First-principles data

We ran r²SCAN+rVV10//rev-vdW-DF2 on the SiHBr* → SiBr* + H* elementary reaction on Si-terminated ZrSi2 ((021) facet, axes c < a < b) (remark: the same calculation in rev-vdW-DF2 missed its lab check) and found that its transition-state energy relative to the adsorbed reactant is 0.30 eV.
We ran DFT-HSE06 on polar orthorhombic (Pca21) Hf0.5Zr0.5O2 with Zn on 3.12% of the cation sites and W on 3.12% of the cation sites (stress-free, one quasi-random Hf15Zr15ZnWO64 cell) (remark: not checked against measurements) and found that its B_H is 191 GPa and its arithmetic mean of the Voigt and Reuss shear moduli is 104 GPa.
We ran DFT-r2SCAN on an O atom (bonded to 3 Ga; 2.68 Å from the defect) at an O vacancy (charge 0; the missing O was bonded to 3 Ga; nearest metals Ga at 1.4 Å, Ga at 1.6 Å, Ga at 2.3 Å, Ga at 3.1 Å and Ga at 3.6 Å) in a-Ga2O3 (remark: not checked against measurements; a learned potential made the glass; with the core hole its sign may differ) and found that its initial-state O 1s core-level shift (CLS) from the mean O binding energy in the defect-free film is 0.23 eV and its change in the atom's initial-state O 1s binding energy on introducing the defect is 0.06 eV.
When an O atom (bonded to 2 Ga and 1 Zn; 2.80 Å from the defect) at an O vacancy holding two H (charge 0; as two H on metals; the missing O was bonded to 1 Ga and 2 Zn; nearest metals Ga at 1.9 Å, Zn at 1.9 Å, Zn at 2.1 Å, Zn at 3.1 Å and Ga at 3.3 Å) in amorphous In-Ga-Zn oxide (In:Ga:Zn = 1:1:2) is calculated with LAK on r²SCAN geometries (remark: such values missed their lab check; a learned potential made the glass), the nuclear quadrupole coupling constant C_Q of ¹⁷O is 3.95 MHz.
We ran rev-vdW-DF2//r²SCAN+rVV10 on the reaction O-VOCl2* + H → O-VOCl* + HCl (ligand's removal by a hydrogen atom; following O-H* + VOCl3 → O-VOCl2* + HCl; the grafted V is bonded to one O of the surface) on α-cristobalite SiO2(101) with 4.9 single Si-OH groups per nm² (1.63 nm² surface cell) (remark: not checked against measurements) and found that its E_ads of the unreacted molecule (negative = bound) is -0.04 eV, its energy change on going from the separated reactants to the separated products is -1.25 eV, its E(adsorbed products) − E(separated reactants), before desorption is -1.56 eV and its desorption energy of the volatile product is 0.31 eV.
When the cleavage reaction N2H4(a) → 2 NH2(a) on the PF3-covered Ru(0001) facet (2.9 PF3 per square nanometre) (surface cell area 1.02 nm²) is calculated with harmonic transition-state theory on optB88-vdW//rev-vdW-DF2 (remark: the same calculation in rev-vdW-DF2 missed its lab check on clean surfaces' barriers; any barrier to entering the layer is left out), the common logarithm of the reaction probability per surface collision from the gas phase at 300 °C, layer blocking not included is 0.0.
When In on Ti's site in Ti2AlN (P63/mmc) is calculated with PBEsol on r²SCAN geometries (remark: not checked against measurements), the defect formation energy of dissolved In, chemical potentials fixed by bulk In and bulk Ti is 3.71 eV.
When an O atom (bonded to 1 In, 1 Ga and 1 Zn; 2.74 Å from the defect) at an O vacancy holding one H (charge -1; as H on metal; the missing O was bonded to 4 Zn; nearest metals Zn at 1.8 Å, Zn at 1.9 Å, Zn at 2.1 Å, Zn at 2.1 Å and Ga at 3.5 Å) in amorphous phase of In-Ga-Zn-O with 5:1:6 cation stoichiometry is calculated with DFT-r2SCAN (remark: not checked against measurements; a learned potential made the glass; it may ionize in a larger cell; metals trap two of the electrons, and in HSE06 such forms are almost never as stable as charge +1; without the cell's charged background, about 0.2 eV higher per unit of positive charge; with the core hole its sign may differ), the initial-state O 1s core-level shift (CLS) from the mean O binding energy in the defect-free film is -0.32 eV and the change in the atom's initial-state O 1s binding energy on introducing the defect is -0.18 eV.
When the antipolar Pbca phase of ZrO2 with uncompensated oxygen vacancies at 3.12% of the oxygen sites (Zr32O62 cell, energetically most favorable orientation of this phase when held to the polar phase's (111) plane at 0% equibiaxial strain) is calculated with DFT (LDA) (remark: not checked against measurements), the smallest pseudocubic lattice constant is 4.998 Å, the middle pseudocubic lattice parameter is 5.008 Å and the largest pseudocubic lattice parameter is 5.213 Å.
When a Zn atom (bonded to 4 O; 2.46 Å from the defect) at interstitial H (charge -1; as a hydroxyl; nearest metals Zn at 2.5 Å, Ga at 2.5 Å, Zn at 2.6 Å, Ga at 2.7 Å and Zn at 2.8 Å) in amorphous Ga-Zn-O with Ga:Zn = 1:2 is calculated with DFT-r2SCAN (remark: not checked against measurements; a learned potential made the glass; it may ionize in a larger cell; metals trap two of the electrons, and in HSE06 such forms are almost never as stable as charge +1; without the cell's charged background, about 0.2 eV higher per unit of positive charge; with the core hole its sign may differ), the initial-state Zn 1s core-level shift (CLS) from the mean Zn binding energy in the defect-free film is 0.01 eV and the change in the atom's initial-state Zn 1s binding energy on introducing the defect is 0.33 eV.
We ran HSE06 at r²SCAN's lattice on B on Ga's site next to interstitial N in wurtzite GaN (P63mc) (charge -1, Cs symmetry, local vibrational mode: the 3rd highest of 10, shared by the defect's N and B) and found that its harmonic vibrational frequency is 841 1/cm.
We ran RPBE on rescaled PBEsol geometries on the (20-23) surface of Co (cobalt) (P6_3/mmc, hexagonal) (non-reconstructed, misoriented from (10-11), terraces capped by a narrowly spaced plane pair, second most energetically favorable edge termination at the PBEsol level, its lowest-coordination site being Co with 7 nearest neighbors) (remark: not checked against measurements) and found that its E_surf is 2.24 J/m2. Measurements on Co (phase not stated) find a mean surface energy of 2.282 J/m² (high temperature, printed temperature unit doubtful).
We ran r²SCAN ΔSCF on r²SCAN+rVV10 geometries on a surface Si atom (bonded to 3 Si, and to Si of the adsorbate; level with the adsorbate-free surface's top heavy atom) beside reacted SiH2 (turned into SiH3 (with H from the slab, on Si)) on hydrogen-passivated Si(111) surface with one H per outermost Si atom (at a coverage of 0.87/nm²) (remark: its lab check passed, but had no case like this; other products may be lower) and found that its binding energy E_b of the silicon 2p3/2 level with respect to the vacuum level of the surface without adsorbates (calibrated to one measured line) is 104.00 eV, its Si 2p3/2 core-level shift with respect to the substrate line is 0.01 eV, its Si 2p3/2 core-level shift excluding final-state screening, relative to the same line of the substrate is -0.13 eV and its final-state relaxation term in BE(Si 2p3/2) − BE(substrate Si 2p3/2) is 0.14 eV.
We ran HSE06 on r²SCAN geometries on an O atom (bonded to 1 In and 3 Zn; 2.92 Å from the defect) at interstitial H (charge +1; as a hydroxyl; nearest metals Zn at 2.2 Å, Zn at 2.3 Å, Zn at 2.5 Å, Zn at 2.7 Å and Zn at 2.7 Å) in amorphous In-Zn-O with In:Zn = 1:3 (remark: such values missed their lab check; a learned potential made the glass) and found that its nuclear quadrupole coupling constant C_Q of ¹⁷O is -1.58 MHz.
We ran TASK on a Si vacancy plus 4 H atoms near the interface of Si4O5N2 on an Si(001) substrate (depth in Si = 1.0 Å, relative to interface 1) (remark: one site in one model; a metastable level in HSE06; the defect moves or rebonds away from this site; the same calculation in HSE06 missed its lab check) and found that its thermodynamic transition level ε(+2/+1) relative to the Si valence band maximum is 0.19 eV.
We ran PBEsol on r²SCAN geometries on Pd migration by the vacancy mechanism in NbAl3 (I4/mmm) (on Al's site, paired with a vacancy of Al, rich limits set by the pure elements or spontaneous vacancies, ignoring other compounds) (remark: the same calculation in r2SCAN missed its lab check; diffusion in real samples may be far faster) and found that its diffusion activation energy at the equilibrium vacancy concentration under Nb-rich conditions is 3.92 eV and its diffusion activation energy at the equilibrium vacancy concentration under Al-rich conditions is 4.49 eV.
When a Hg substitutional on Al (Hg_Al) in sapphire (alumina) (charge +2, spin 1/2, about C1 symmetry, nucleus: Hg with 6 O at 2.00 to 2.18 Å, part of the defect, 2.18 Å from the atom with the most spin) is calculated with DFT-HSE06 (remark: the isotropic part lacks core polarization), the isotropic hyperfine constant a_iso of mercury-199 is -1263 MHz and the anisotropic ¹⁹⁹Hg hyperfine constant b (A∥ = a + 2b) is 98.7 MHz.
When randomly located oxygen interstitial defects (O_i) in Ni2Al3 (P-3m1, trigonal) (6.0 per 100 lattice sites, begun near sites of Ni, with those atoms pushed between the sites instead) is calculated with DFT-PBEsol (remark: not fully relaxed), the mass density is 4.94 g cm⁻³ and the ΔV/V_0 vs. the defect-free crystal with equal site count (uncertainty ≥ 0.5 percentage points) is 1.4 %.
We ran DFT-r2SCAN on an O atom (bonded to 3 Ga; 2.62 Å from the defect) at interstitial H (charge -1; as a hydroxyl; nearest metals Zn at 2.5 Å, Ga at 2.5 Å, Zn at 2.6 Å, Ga at 2.8 Å and Ga at 3.0 Å) in amorphous Ga-Zn oxide (Ga:Zn = 5:1) (remark: such values missed their lab check; a learned potential made the glass; metals trap two of the electrons) and found that its nuclear quadrupole coupling constant C_Q of ¹⁷O is 5.15 MHz and its quadrupole asymmetry parameter η is 0.66.
We ran r²SCAN with HSE06 band edges + a polaron self-interaction correction on a Ca substitutional on Zr (Ca_Zr) in ordered Hf0.5Zr0.5O2 (P-1, triclinic) (alloy with an ordered atomic arrangement) (remark: a charge may not be stable; the host's gap may be too narrow; the carriers probably lie mostly on the host's atoms) and found that its acceptor level (1−/0) above E_v is 1.03 eV, its acceptor level (1−/0) below E_c is 4.35 eV, its double acceptor level (2−/1−) above E_v is 1.18 eV and its double acceptor level (2−/1−) below E_c is 4.20 eV.
When a Re substitutional on Zn (Re_Zn) in ZnO (zinc oxide) (total spin moment of 1 μB in the +4 charge state and 2 μB in the +3 charge state) is calculated with DD-r²SCAN (remark: an unsure charge correction; such values missed their lab check), the lattice relaxation energy in charge state +4, starting from the relaxed structure of charge state +3 is 0.99 eV, the S_HR in charge state +4, from the geometry of charge state +3 is 32, the effective phonon energy at charge +4, +4/+3 configuration coordinate is 27 meV, the lattice relaxation energy in charge state +3, starting from the relaxed structure of charge state +4 is 1.08 eV, the S_HR in charge state +3, from the geometry of charge state +4 is 34 and the effective phonon energy at charge +3, +4/+3 configuration coordinate is 28 meV.
When the elementary step Ti(CH3)Cl3* → Ti(CH2)Cl3* + H* on the Al termination of Al3Ti(110) at 10.0 nm⁻² Cl precoverage (surface cell area 1.4 nm²) is calculated with harmonic transition-state theory on r²SCAN+rVV10//rev-vdW-DF2 (remark: the same calculation in rev-vdW-DF2 missed its lab check on clean surfaces' barriers; the surface itself rearranges; an adsorbed state may be short-lived; the layer has a lower arrangement that the search missed; the layer rearranges into a higher form than its reference, and a lower one may exist; may include a further rebuilding of the surface; a lower path may have been missed; may be too fast, as any rise to the separated fragments isn't counted), the log₁₀ of the forward rate constant k_f (s⁻¹) at 200 °C is -12.3, the log₁₀ of the forward rate constant k_f (s⁻¹) at 300 °C is -8.2 and the log₁₀ of the forward rate constant k_f (s⁻¹) at 400 °C is -5.3.
When Be-doped tetragonal (P42/nmc) ZrO2 with Be on 3.12% of cation sites and compensating vacancies on 1.56% of O sites (ε_xx = ε_yy = 0% referred to the polar phase's (111) plane, this phase's own lowest-energy orientation, one SQS realization, Zr31BeO63) is calculated with r²SCAN+rVV10, the average Bader charge of Be is 1.76 e.
When vacant O site near the boundary between HfO2 and GaN(0001) (interface 2, GaN (000-1) (N face)/amorphous HfO2, d = 1.5 Å into the HfO2, site bonded to 3 Hf atoms) is calculated with DFT-r2SCAN (remark: one site in one model; the defect moves or rebonds away from this site; the same calculation in HSE06 missed its lab check), the spacing of the (q/q−1) and (q+1/q) charge transition levels, U_eff = ε(q/q−1) − ε(q+1/q), at q = 0 is 1.81 eV and the spacing of the (q/q−1) and (q+1/q) charge transition levels, U_eff = ε(q/q−1) − ε(q+1/q), at q = -1 is -0.08 eV.
We ran transition-state theory with Eckart tunneling on r²SCAN-D4//ωB97X-D3(BJ) on the vapor-phase conversion of MoO2F2 and SiH(CH3)3 into MoH(O)2F and SiF(CH3)3 by exchange of ligands (remark: not checked against measurements) and found that its common logarithm of the high-pressure limiting rate coefficient in cm³ molecule⁻¹ s⁻¹ at 100 °C is -21.0, its common logarithm of the high-pressure limiting rate coefficient in cm³ molecule⁻¹ s⁻¹ at 200 °C is -19.7, its common logarithm of the high-pressure limiting rate coefficient in cm³ molecule⁻¹ s⁻¹ at 300 °C is -18.8 and its common logarithm of the high-pressure limiting rate coefficient in cm³ molecule⁻¹ s⁻¹ at 400 °C is -18.2.
We ran r²SCAN+rVV10//rev-vdW-DF2 on the reaction HCOOH* → HCO* + OH* on Ir(111) precovered with 2.5 Me-amd per nm² (1.61 nm² cell, Me-amd: N,N'-dimethylacetamidinate) (remark: the same calculation in rev-vdW-DF2 missed its lab check on clean surfaces' barriers) and found that its transition-state energy relative to the adsorbed reactant is 0.20 eV and its E_a,rev (from separately adsorbed products) is 0.18 eV.
We ran DFT-r2SCAN on an O atom (bonded to 3 In and 1 Ga; 2.90 Å from the defect) at interstitial H (charge -1; as a hydroxyl; nearest metals In at 2.6 Å, In at 2.8 Å, In at 2.8 Å, In at 2.8 Å and Ga at 2.8 Å) in amorphous In-Ga oxide (In:Ga = 2:1) (remark: such values missed their lab check; a learned potential made the glass; metals trap two of the electrons, and in HSE06 such forms are almost never as stable as charge +1; includes a lasting rearrangement of the glass) and found that its nuclear quadrupole coupling constant C_Q of ¹⁷O is 2.22 MHz and its quadrupole asymmetry parameter η is 0.36.
We ran PBE0-D3(BJ) on r²SCAN+rVV10 geometries on the reaction Zr-O + HBr → Zr-Br + H-O of one molecule with one Zr-O bond in Zr2Al2O7 (amorphous) (one 2.15 Å bond, chosen for its low-lying saddle point, between the attacked Zr (bonded to 7 O) and the leaving O (bonded to 2 Al and 1 Zr, at 103° and 129° to the bond)) (remark: a learned potential made the glass) and found that its calculated band gap at Γ of the host cell before the molecule is added is 5.81 eV.
When the reaction Co(iPr-dad)2(g) + 2 SiH4(g) → CoSi2(s) + 4 CH3CCH(g) + 4 HCN(g) + 10 H2(g) (iPr-dad: 1,4-diisopropyl-1,4-diazabutadiene) is calculated with ωB97M-V with measured sublimation enthalpies and rev-vdW-DF2's formation energy of the solid (remark: this method missed its lab check), the reaction enthalpy ΔH at T = 298 K is 12.03 eV.
When an O atom (bonded to 1 In, 1 Ga and 1 Zn; 2.96 Å from the defect) at interstitial H (charge +1; as a hydroxyl; nearest metals Ga at 2.4 Å, Zn at 2.4 Å, Ga at 2.9 Å, Zn at 3.0 Å and In at 3.3 Å) in amorphous phase of In-Ga-Zn-O with 2:1:2 cation stoichiometry is calculated with HSE06 on r²SCAN geometries (remark: such values missed their lab check; a learned potential made the glass), the nuclear quadrupole coupling constant C_Q of ¹⁷O is 5.40 MHz.
We ran r²SCAN with HSE06 band edges on a Rh substitutional on Pb (Rh_Pb) in ordered PbZr0.5Ti0.5O3 (R3m, rhombohedral) (Wyckoff site 3a, coordination number 9 with O ligands, mean distance 2.77 Å, optimal growth conditions for this dopant, elemental-referenced chemical potentials 0 eV (Rh) and -0.93 eV (Pb)) (remark: not checked against measurements) and found that its ΔE_f(q = +4) with the Fermi energy at the VBM is -1.35 eV, its ΔE_f(q = +3) with the Fermi energy at the VBM is -0.68 eV, its ΔE_f(q = +2) with the Fermi energy at the VBM is -0.41 eV, its ΔE_f(q = +1) with the Fermi energy at the VBM is 0.30 eV, its ΔE_f(q = 0) with the Fermi energy at the VBM is 1.80 eV and its ΔE_f(q = -1) with the Fermi energy at the VBM is 3.53 eV.
When an O atom (neighbours Ga at 1.84 Å (which has 4 O), Zn at 1.98 Å (4 O), Ga at 2.01 Å (5 O), Zn at 2.16 Å (5 O)) in amorphous phase of In-Ga-Zn-O with 1:3:2 cation stoichiometry (pristine, quenched model 6, 1 eV broadening, energies calibrated against the measured ZnO peak) is calculated with LAK with a full core hole on r²SCAN geometries (remark: such values missed their lab check; a learned potential made the glass), the oxygen K-edge XAS onset (0.25 Mb cross-section threshold) is 532.84 eV, the O K-edge XAS centroid (528–548 eV) is 538.74 eV, the O K-edge NEXAFS peak position (1st of 3) is 535.4 eV, the energy of the 2nd of 3 peaks in the O K-edge XANES is 541.7 eV and the O K-edge XAS peak energy E_peak (3rd of 3) is 546.0 eV.